Calculated properties

formula  symmetry  functional  volume [Å³ per atom]
GeNbO3  Amm2  DFT (PBE)  14